Task: estimate the r2SCAN+rVV10 result for FrRb3TeSe (I212121).
Answer: mixing energy relative to FrRb3Te2 and FrRb3Se2 in the P-4m2 structure 5.215 meV per atom